According to BEEF-vdW on rev-vdW-DF2 geometries, an ordered monolayer of the carboxylic acid C7HF5O2 (R-COOH → RCOO* + ½ H2, R = pentafluorophenyl) on unmodified silver (111) (grafting density 3.47 molecules/nm², 2 per simulation cell) (remark: this kind of calculation missed its lab check; such changes were mostly too negative) has a change in work function on coating of 1.31 eV.
According to optB88-vdW on rev-vdW-DF2 geometries, an ordered monolayer of the silanetriol C18H40O3Si (O-H* + R-Si(OH)3 → O-Si(OH)2R* + H2O, R = octadecyl) on hydroxylated monoclinic ZrO2(-111), with 4.5 bridging OH per nm² (2.25 molecules per nm², 1 per cell) (remark: this kind of calculation missed its lab check; such changes were mostly too negative; the silanes aren't cross-linked; protons moved, so the layer isn't quite the equation's product; includes a rearrangement of the surface) has a change in work function on coating (the step in the vacuum level, with no band bending) of -0.65 eV.
At the BEEF-vdW on rev-vdW-DF2 geometries level, an ordered monolayer of the phosphonic acid C11H23O3P (R-PO(OH)2 → RPO3H* + ½ H2, R = undec-10-enyl) on unmodified rhodium (111) (grafting density 4.6 molecules/nm², 2 per simulation cell) (remark: this kind of calculation missed its lab check; such changes were mostly too negative) shows a change in work function on coating of -1.31 eV.
According to r2SCAN+rVV10 on rev-vdW-DF2 geometries, an ordered monolayer of the thiol C6H5F9S (R-SH → RS* + H*, R = 1H,1H,2H,2H-perfluorohexyl, H* on a surface anion) on bare rutile TiO2(110) (2.61 molecules per nm², 1 per cell) (remark: this kind of calculation missed its lab check; sensitive to the slab's thickness; such changes were mostly too negative) has a change in work function on coating (the step in the vacuum level, with no band bending) of 0.22 eV.
According to BEEF-vdW on rev-vdW-DF2 geometries, an ordered monolayer of the phosphonic acid C11H26NO3P (R-PO(OH)2 → RPO3H* + H*, R = 11-aminoundecyl, H* on a surface anion) on clean AlN(10-10) (grafting density 2.59 molecules/nm², 2 per simulation cell) (remark: this kind of calculation missed its lab check; such changes were mostly too negative; protons moved, so the layer isn't quite the equation's product) has a change in work function on coating (the step in the vacuum level, with no band bending) of 1.00 eV.
According to BEEF-vdW on rev-vdW-DF2 geometries, an ordered monolayer of the carboxylic acid C12H22O2 (R-COOH → RCOO* + ½ H2, R = undec-10-enyl) on clean NiAl(110) (grafting density 4.33 molecules/nm², 1 per simulation cell) (remark: this kind of calculation missed its lab check; such changes were mostly too negative) has a change in work function on coating of -1.40 eV.
At the r2SCAN+rVV10 on rev-vdW-DF2 geometries level, an ordered monolayer of the alcohol C4H10O (R-OH → RO* + ½ H2, R = butyl) on unmodified platinum (111) (grafting density 5 molecules/nm², 1 per simulation cell) (remark: this kind of calculation missed its lab check; such changes were mostly too negative) shows a change in work function on coating of -1.23 eV.
At the rev-vdW-DF2 level, an ordered monolayer of the thiol C6H6S (R-SH → RS* + H*, R = phenyl, H* on a surface anion) on uncoated rutile-phase SnO2(110) (grafting density 4.66 molecules/nm², 2 per simulation cell) (remark: this kind of calculation missed its lab check; sensitive to the slab's thickness; such changes were mostly too negative; may be far off, as the layer closes the slab's gap) shows a change in work function on coating (the step in the vacuum level, with no band bending) of -2.30 eV.
At the BEEF-vdW on rev-vdW-DF2 geometries level, an ordered monolayer of the carboxylic acid C11H5F17O2 (R-COOH → RCOO* + ½ H2, R = 1H,1H,2H,2H-perfluorodecyl) on unmodified copper (110) (grafting density 3.72 molecules/nm², 2 per simulation cell) (remark: this kind of calculation missed its lab check; such changes were mostly too negative; a thicker slab binds a little more weakly) shows a change in work function on coating of 1.57 eV.
According to BEEF-vdW on rev-vdW-DF2 geometries, an ordered monolayer of the silanetriol C10H7F17O3Si (O-H* + R-Si(OH)3 → O-Si(OH)2R* + H2O, R = 1H,1H,2H,2H-perfluorodecyl) on hydroxylated wurtzite ZnO(0001), with 5.6 bridging OH per nm² (2.77 molecules per nm², 1 per cell) (remark: this kind of calculation missed its lab check; the polar slab has an unscreened field; such changes were mostly too negative; the silanes aren't cross-linked; protons moved, so the layer isn't quite the equation's product; includes a rearrangement of the surface) has a change in work function on coating (the step in the vacuum level, with no band bending) of 3.29 eV.
At the optB88-vdW on rev-vdW-DF2 geometries level, an ordered monolayer of C6H6O (R-OH → RO* + H*, R = phenyl, H* on a surface anion) on clean GaN(10-10) (grafting density 4.06 molecules/nm², 2 per simulation cell) (remark: this kind of calculation missed its lab check; such changes were mostly too negative) shows a change in work function on coating (the step in the vacuum level, with no band bending) of -0.40 eV.
At the optB88-vdW on rev-vdW-DF2 geometries level, an ordered monolayer of the amine C8H19N (R-NH2 → RNH2*, R = octyl) on bare (1-102)-oriented α-Al2O3 substrate (grafting density 2.74 molecules/nm², 2 per simulation cell) (remark: this kind of calculation missed its lab check; such changes were mostly too negative) shows a change in work function on coating (the step in the vacuum level, with no band bending) of -1.71 eV.